Q: What does PBE0-D3(BJ)/SMD//B3LYP-D4 with no outer waters give for the aqueous conversion of [Pb(C6H5N3)(H2O)4]²⁺ (roughly square pyramidal, singlet, ligand bound by 1 ring N, protonated at ring N) to [Pb(C6H5N3)(H2O)5]²⁺ (octahedral, singlet, ligand bound by 1 ring N, protonated at ring N) (balanced by liquid water; ligand, in any protonation state: benzotriazole) (remark: not checked against measurements)?
A: The standard Gibbs energy change (ΔG°, 25 °C) is 12.5 kJ/mol.

Task: estimate the r²SCAN+rVV10//rev-vdW-DF2 result for Ru(acac)2(CO) adsorbed on Ru(0001) (acac: acetylacetonate) (remark: the same calculation in rev-vdW-DF2 missed its lab check).
Answer: formation energy relative to Ru(s), CH₄(g), H₂O(g) and H₂(g) 10.14 eV

Task: estimate the r²SCAN+rVV10 result for wurtzite AlN containing 16.7 at.% boron relative to total cations ((0001) film, equibiaxial strain +3%, one SQS realization, cell contents Al₄₀B₈N₄₈) (remark: not checked against measurements).
Answer: longitudinal bulk acoustic wave velocity along the c axis, open circuit 10.88 km/s

Task: estimate the scalar-relativistic CCSD(T) result for an isolated neutral Li–Ca atom pair (spin-polarized (unrestricted), lowest state found) (remark: unlike r2SCAN's).
Answer: 2M_S at R = 1.6 Å 1